Calculated properties

Crystal, Case, Functional, Remark, Result
baddeleyite-type hafnia, "boron at an interstitial site, charge +3, atom: Hf with 7 O at 2.02 to 2.28 Å and 1 B at 2.36 Å, 2.4 Å from the defect", PBEsol ΔSCF on r2SCAN geometries, "such values missed their lab check, which had only other elements; the frozen core may make Hf's shifts 10 to 20% too large", binding-energy shift of the Hf 4f photoemission peak from its position in the defect-free material 0.92 eV
amorphous HfO2 on amorphous SiO2, Hf atom (bonded to 5 O at 1.96 to 2.31 Å and 1 Hf at 3.63 Å; 2.1 Å from the defect's centre; 0.9 Å into the amorphous HfO2 from the interface) at an O vacancy (charge 0; 2.7 Å into the amorphous HfO2 from the interface) in a stack, r2SCAN ΔSCF on HSE06 geometries, atoms' shifts narrowly missed their lab check; one small model of the interface; the frozen core made Hf's shifts 21% too large in test molecules, "ΔBE (Hf 4f, same atom, with defect minus without) -0.79 eV"